DFT-r2SCAN predicts that V_O⁰ in monoclinic ZrTeO₅ (space group C2/c, no. 15) (oxygen-rich environment) has an energy of formation of 2.33 eV.
DFT-r2SCAN gives tetragonal CsScZr₂SbTe (space group P4mm, no. 99) an atomic volume of 29.1 Å^3/atom.
DFT-r2SCAN gives tetragonal K₄Nb₂₀WO₅₅ (space group P4/m, no. 83) an atomic volume of 16.9 Å^3/atom.
RPA on RPBE's orbitals, for r2SCAN's lowest face predicts that tetragonal Ni₂CuSi (space group P4/mmm, no. 123) has a surface energy γ (RPA) of 1.74 J/m2.
DFT-r2SCAN predicts that trigonal Co₂RuAl₃ (space group P-3m1, no. 164) has a root mean square Fermi velocity of 6.87 10⁵ m/s, an a-axis plasma frequency of 5.22 eV, a b-axis plasma frequency of 5.22 eV and a c-axis plasma frequency of 4.78 eV.
DFT-r2SCAN predicts that tetragonal CaZr₂WO₈ (space group I-42m, no. 121) has a calculated smallest valence-to-conduction band separation at the same k-point of 3.70 eV.
r2SCAN+rVV10 predicts that cubic SrTiO3 (space group Pm-3m) has a magnetic moment of 0.00 μB per atom.
r2SCAN+rVV10 predicts that rhombohedral CoAlGe₂Te₆ (space group R3, no. 146) has a magnetic moment of 0.00 μB per atom.